Within PBEsol ΔSCF on r²SCAN geometries, a Ta atom (bonded to 6 N at 1.85 to 2.66 Å; bonded to the added N; 0.3 Å outside the electrode's outer plane) at N on O's site (2.1 Å into the amorphous HfO2 from the electrode's outer plane) in a stack of metal-insulator-metal stack (amorphous HfO<sub>2</sub>, TaN(001) electrodes, O excess of 4.8 atoms/nm²) (remark: atoms' shifts narrowly missed their lab check; one small model of the interface; the stack has a lower, rebuilt form; includes a wider rearrangement of the stack) is found to have a difference of the Ta 4f binding energy from that of gaseous TaF5 (the solid's counted from the Fermi level, and the gas's from the vacuum level) of -11.13 eV, a core-level Ta 4f binding-energy shift (relative to the mean line inside the electrode without the defect) of 0.26 eV, an initial-state part of the Ta 4f shift (relative to the mean line inside the electrode without the defect) of -0.05 eV and a final-state (screening) part of the Ta 4f shift (relative to the mean line inside the electrode without the defect) of 0.31 eV.